{"compound": "GeNa₂Te₄Zr", "space_group": "P2/m", "method": "r²SCAN + spin-orbit coupling", "magnitude of the valence-band spin splitting [meV]": 0.00, "spin-splitting parameter α of the valence band [eV Å]": 0.00, "conduction band spin-splitting energy [meV]": 0.00, "conduction-band spin-splitting constant α [eV Å]": 0.00}
{"compound": "AgO₈Re₂Tl", "space_group": "C2/m", "method": "r²SCAN + spin-orbit coupling", "magnitude of the valence-band spin splitting [meV]": 0.00, "spin-splitting parameter α of the valence band [eV Å]": 0.00, "conduction band spin-splitting energy [meV]": 0.00, "conduction-band spin-splitting constant α [eV Å]": 0.00}
{"compound": "BaSrPI", "space_group": "R3m", "method": "r²SCAN + spin-orbit coupling", "magnitude of the valence-band spin splitting [meV]": 0.00, "conduction band spin-splitting energy [meV]": 0.00}
{"compound": "NaPSn", "space_group": "P3m1", "method": "r²SCAN + spin-orbit coupling", "magnitude of the valence-band spin splitting [meV]": 17, "conduction band spin-splitting energy [meV]": 45}
{"compound": "K3SeF7", "space_group": "P4/mbm", "method": "r²SCAN + spin-orbit coupling", "magnitude of the valence-band spin splitting [meV]": 0.00, "spin-splitting parameter α of the valence band [eV Å]": 0.00, "conduction band spin-splitting energy [meV]": 0.00, "conduction-band spin-splitting constant α [eV Å]": 0.00}
{"compound": "BiBr₆Sb", "space_group": "C2", "method": "r²SCAN + spin-orbit coupling", "magnitude of the valence-band spin splitting [meV]": 7, "spin-splitting parameter α of the valence band [eV Å]": 0.09, "conduction band spin-splitting energy [meV]": 21, "conduction-band spin-splitting constant α [eV Å]": 0.18}
{"compound": "RbNaRe2O8", "space_group": "C2/m", "method": "r²SCAN + spin-orbit coupling", "magnitude of the valence-band spin splitting [meV]": 0.00, "spin-splitting parameter α of the valence band [eV Å]": 0.00, "conduction band spin-splitting energy [meV]": 0.00, "conduction-band spin-splitting constant α [eV Å]": 0.00}
{"compound": "Mg2ZnMoO6", "space_group": "R3", "method": "r²SCAN + spin-orbit coupling", "magnitude of the valence-band spin splitting [meV]": 7, "conduction band spin-splitting energy [meV]": 0.00, "conduction-band spin-splitting constant α [eV Å]": 0.08}
{"compound": "HfMg₂N₄Zr", "space_group": "P2/m", "method": "r²SCAN + spin-orbit coupling", "magnitude of the valence-band spin splitting [meV]": 0.00, "spin-splitting parameter α of the valence band [eV Å]": 0.00, "conduction band spin-splitting energy [meV]": 0.00, "conduction-band spin-splitting constant α [eV Å]": 0.00}
{"compound": "I₂K₂MoO₁₂U", "space_group": "P2₁/c", "method": "r²SCAN + spin-orbit coupling", "magnitude of the valence-band spin splitting [meV]": 0.00, "spin-splitting parameter α of the valence band [eV Å]": 0.00, "conduction band spin-splitting energy [meV]": 0.00, "conduction-band spin-splitting constant α [eV Å]": 0.00}
{"compound": "AgBeBr₄K", "space_group": "P2₁/m", "method": "r²SCAN + spin-orbit coupling", "magnitude of the valence-band spin splitting [meV]": 0.00, "spin-splitting parameter α of the valence band [eV Å]": 0.00, "conduction band spin-splitting energy [meV]": 0.00, "conduction-band spin-splitting constant α [eV Å]": 0.00}
{"compound": "Ag₂Br₄NaRb", "space_group": "I222", "method": "r²SCAN + spin-orbit coupling", "magnitude of the valence-band spin splitting [meV]": 0.00, "conduction band spin-splitting energy [meV]": 0.00}